First-principles data

formula & space group & case & functional & remark & result \\
\hline
amorphous 4:2:3 indium-gallium-zinc oxide & - & O atom (bonded to 2 In and 1 Ga at 1.88 to 2.11 Å), quenched sample no. 1, free of defects & HSE06 on r2SCAN geometries & such values missed their lab check; a learned potential made the glass & ¹⁷O quadrupolar coupling constant C_Q 4.53 MHz \\
an N vacancy near the interface of Si4O5N2 on Si(001) & - & 3.4 Å into the amorphous Si4O5N2 from interface 1, at a site bonded to 3 Si & HSE & one site in one model; shallow levels aren't counted; the defect moves or rebonds away from this site; includes a wider rearrangement of the stack & thermodynamically stable charge state with the Fermi level at the Si valence band maximum 1 e; stable charge q with the Fermi energy at the bottom of the Si conduction band -1 e \\
gas-phase electron-impact dissociative ionization SiH$_{2}$(AsH$_{3}$) + e⁻ → AsH$_{3}$⁺ + SiH$_{2}$ + 2e⁻ & - & - & CCSD(T)//ωB97X-D3(BJ) & not checked against measurements & E$_{th}$ (thermochemical, 0 K) 10.43 eV \\
O(2×2)/Ru(0001) surface with hcp-site O at 1/4 ML coverage & - & Ga atom (bonded to 3 C, and to O of the surface) of intact adsorbed GaEt3, areal coverage of 0.99 per square nanometer & RPBE ΔSCF on r2SCAN+rVV10 geometries & not checked against measurements; at best metastable, as a reacted form is lower & core-level Ga 2p3/2 binding-energy shift (relative to Ga bonded to 3 C in gaseous GaEt3, after adding the adsorbate-free surface's work function) -1.69 eV \\
gaseous AlHEt & - & name: ethylhydridoaluminium & B2GP-PLYP-D3(BJ)//ωB97X-D3(BJ) & not checked against measurements & IP_vert 7.26 eV; vertical EA 0.56 eV; adiabatic EA 0.88 eV; E(neutral) − E(anion) at the anion's equilibrium geometry 1.14 eV \\
non-crystalline InGaZnO$_{4}$ & - & O vacancy (charge +1; the missing O was bonded to 2 Ga and 1 Zn; nearest metals Ga at 1.7 Å, Zn at 1.9 Å, In at 2.8 Å, Ga at 2.8 Å and In at 3.4 Å) & r²SCAN & not checked against measurements; a learned potential made the glass; this form is never the stable one in HSE06 & standard deviation of the complete electron paramagnetic resonance line shape from hyperfine coupling to indium, gallium and hydrogen nuclei 59.9 mT; standard deviation of the full EPR spectrum due to In, Ga and H hyperfine splittings excluding the largest-contributing nucleus 18.6 mT; participation ratio P of the spin distribution (~170-atom cell, whole cell = 1) 0.045 \\
gas-phase reaction Sr(C5Me5)2 + H2O → Sr(C5Me5)(OH) + C5Me5H & - & - & PBE0-D3(BJ) & - & magnitude of the imaginary vibrational frequency at the first-order saddle point 972 cm⁻¹; O···H separation in the TS structure for the bond undergoing scission 1.331 Å; Sr···C separation in the TS structure for the bond undergoing scission 2.966 Å; interatomic distance between carbon and hydrogen in the transition state, for the bond that forms 1.325 Å; interatomic distance between strontium and oxygen in the transition state, for the bond that forms 2.320 Å \\
SiCl$_{2}$I$_{2}$(ads) → SiCl$_{2}$I(ads) + I(ads) on C54-TiSi$_{2}$(131) (Si/Ti termination, a < b < c) & - & - & harmonic transition-state theory on RPBE//rev-vdW-DF2 & an adsorbate has partly split; it probably has a faster way to split & base-10 logarithm of the forward reaction rate constant in s⁻¹ at 200 °C 12.1; base-10 logarithm of the forward reaction rate constant in s⁻¹ at 300 °C 12.2; base-10 logarithm of the forward reaction rate constant in s⁻¹ at 400 °C 12.2 \\
initially bare rutile TiO2(110), after replacing 2.6 O per nm² by 2 Cl each & - & 1.15 nm² cell & HSE06//r2SCAN+rVV10 & a rebuilt layer, which a real surface needn't reach; sensitive to the slab's thickness & ΔV$_{vac}$ relative to the unmodified surface, referenced to the bulk-like potential in the slab interior 0.94 eV \\
monoclinic (P21/c) HfO2 with Er on 6.25% of the cation sites and compensating vacancies on 1.56% of the O sites & - & stress-free, one quasi-random Hf30Er2O63 cell & GGA-PBEsol & not checked against measurements & shortest lattice parameter of the pseudocubic cell 5.129 Å; b$_{pc}$ (a$_{pc}$ ≤ b$_{pc}$ ≤ c$_{pc}$) 5.183 Å; longest pseudocubic lattice parameter 5.294 Å \\
pseudomorphic Al0.25Ga0.75N on GaN(0001) & - & N atom (bonded to 4 Ga at 1.95 Å; 1.0 Å into the Al0.25Ga0.75N from the interface at the Ga face (0001) of GaN) in a stack & HSE & one small model of the interface; the alloy is an ordered stand-in & IAO partial charge on N in the ground state -0.86 e \\
α-quartz SiO2 & P3221 & C on Si's site next to interstitial H, charge 0, spin 1/2, about C1 symmetry, nucleus: O with 1 C at 1.38 Å and 1 Si at 1.65 Å, 1.38 Å from the atom with the most spin & PBEsol on HSE06 geometries & this charge is never the stable one & isotropic part of the ¹⁷O hyperfine tensor -10.1 MHz; anisotropic ¹⁷O hyperfine coupling constant b (A∥ = a + 2b) -15.5 MHz; nuclear quadrupole coupling constant of ¹⁷O -8.63 MHz; Voronoi spin population of the atom 0.086 electrons \\
Ge & - & Mn hopping between interstitial positions, path: the lowest for long-range travel, charge +2 & GGA-PBEsol & the same calculation in r2SCAN missed its lab check & volume of migration, defined as +∂E$_{m}$/∂p 5.4 Å3; rate of change of the diffusion barrier with equibiaxial tensile strain in the (001) plane -27 meV/%; lowest (signed) strain coefficient of the migration energy among orientations, under uniaxial tension along [110] -18 meV/%; maximum strain derivative of the migration barrier over orientations, uniaxial stress along [110] (tensile strain positive) -8 meV/% \\
SiI$_{2}$N(CH$_{3}$)$_{2}$* → N(CH$_{3}$)$_{2}$* + SiI$_{2}$* on the Si-terminated (10-11) surface of hexagonal MoSi$_{2}$ & - & - & harmonic transition-state theory on RPBE//rev-vdW-DF2 & the barrier may be too low, as DFT didn't follow the whole path & base-10 logarithm of the forward reaction rate constant in s⁻¹ at 200 °C 9.7; base-10 logarithm of the forward reaction rate constant in s⁻¹ at 300 °C 10.3; base-10 logarithm of the forward reaction rate constant in s⁻¹ at 400 °C 10.7 \\
gas-phase reaction MoO3 → MoO2 + O & - & - & a collision-limit estimate on CCSD(T)//PBE0-D3(BJ) with Lindemann falloff & not checked against measurements; a large T1 diagnostic & log10 of an upper bound on the rate constant in s⁻¹ at 300 °C, in 100 Pa of N$_{2}$ -38.2 \\
CrB-type NbB & #63 & unit cell chosen so that c < a < b & r2SCAN + Boltzmann transport with electron-phonon scattering & this method missed its lab check & ρ$_{a}$(295 K), phonon-limited 12.4 uOhm cm; ρ$_{b}$(295 K), phonon-limited 8.71 uOhm cm; phonon-limited electrical resistivity along c at 295 K 8.17 uOhm cm; 295 K lattice-scattering resistivity ρ$_{ph}$ (harmonic mean over the three principal axes) 9.44 uOhm cm; phonon-limited electron mean free path at 295 K, calculated as ρλ divided by the phonon-limited resistivity 15.2 nm \\
monoclinic HfO$_{2}$ & #14 & Ta substituting for Hf, charge state +1, free-carrier scattering neglected, defect concentration 1 × 10²⁰ cm⁻³, directionally averaged & HSE06 (partly with r2SCAN force constants) + T-matrix and Boltzmann transport & the same calculation in r2SCAN missed its lab check on dopants that give free carriers; the defect's scattering is probably a little low; the change in the bonds probably reaches beyond the atoms calculated; the host's anharmonic force constants fit less well than usual & LTC at room temperature with a 20 nm boundary MFP 5.30 W/m·K; LTC at room temperature with a 100 nm boundary MFP 8.27 W/m·K; LTC at room temperature with a 1000 nm boundary MFP 11.5 W/m·K \\
scandium-doped wurtzite AlN (41.7% of cation sites) & - & (0001) film, +2% epitaxial strain, one Al$_{28}$Sc$_{20}$N$_{48}$ SQS supercell, single-domain state & LDA & not checked against measurements & e31 piezoelectric coefficient -1.09 C/m2; e15 piezoelectric coefficient -0.09 C/m2; e$_{31}$,f -9.48 C/m2 \\
amorphous Si$_{3}$N$_{4}$ surface with 4.3 NH$_{2}$ nm⁻² and 4.3 NH nm⁻² & - & reaction [C2H2N3]* + HfCp(NMe2)3 → NMe2* + [C2H2N3]Hf(C5H5)(NMe2)2 (HfCp(NMe2)3 = (cyclopentadienyl)tris(dimethylamido)hafnium) at a full inhibitor layer of 1,2,4-triazole (bound by triazole + NH2* → C2H2N3* + NH3; 3.4 per nm²), less one molecule per cell,, 1.16 nm² periodic slab model & r2SCAN+rVV10 & not checked against measurements; its edge-sharing tetrahedra may be unusually reactive; one patch of a glass that a learned potential made; the slab has a lower form & ΔE$_{rxn}$ (separated reactants → adsorbed products) -1.38 eV; overall energy change of reaction from isolated reactants to isolated products -0.77 eV \\
one Ni atom on free-standing monolayer 1T-ZrS2 with one S vacancy in the upper face & - & where it lands from above, in a periodic sheet of 47 atoms & r2SCAN+rVV10 & - & top filled electronic level, measured from the vacuum level on the side where the atom sits -5.60 eV; LUMO energy relative to the vacuum level on the atom's side -5.12 eV \\
Si dangling bond (backed by three Si) near the interface of HfO2/SiO2 on Si(001) (model 2) & - & 0.6 Å into the Si from interface 1, the upper (001) face of Si against SiO2, total charge 0, reaction: Si• + H2 → Si-H + H & r²SCAN & one path at one site in one model; the end is hardly a minimum; the products have a lower arrangement; only H's modes are counted; the same calculation in HSE06 missed its lab check & ΔZPE of the forward barrier for H -0.120 eV; ZPE correction to E$_{a}$,fwd with D in place of H -0.085 eV; zero-point contribution to the barrier of the back reaction with hydrogen -0.018 eV; ZPVE correction to the reverse reaction barrier with D -0.013 eV; ZPE correction to ΔE$_{rxn}$ with ordinary hydrogen (protium) -0.103 eV; reaction ZPE change, products minus reactants, with D -0.073 eV \\
corundum (Al$_{2}$O$_{3}$) & - & Al vacancy, charge -1, spin 1, about C1 symmetry, nucleus: O with 3 Al at 1.76 to 1.86 Å, 2.82 Å from the atom with the most spin & HSE & - & isotropic part of the ¹⁷O hyperfine tensor -1.42 MHz; anisotropic ¹⁷O hyperfine coupling constant b (A∥ = a + 2b) -1.97 MHz; nuclear quadrupole coupling constant of ¹⁷O 2.82 MHz; η$_{EFG}$ 0.64; Voronoi spin population of the atom 0.021 electrons; site-projected net spin of s character (PAW sphere) 0.001 electrons \\
lanthanum-doped wurtzite AlN (33.3% of cation sites) & - & (0001) thin film under +1% biaxial strain, one quasirandom Al$_{32}$La$_{16}$N$_{48}$ supercell & LDA & the same calculation in r2SCAN+rVV10 missed its lab check & optical dielectric constant normal to the c-axis 6.65; electronic dielectric constant along [0001] 6.57 \\
the gas-phase dissociative ionization e⁻ + SiH3Cl → SiH3⁺ + Cl + 2 e⁻ & - & - & r2SCAN-D4//ωB97X-D3(BJ) & not checked against measurements & E$_{th}$ (thermochemical, 0 K) 12.86 eV \\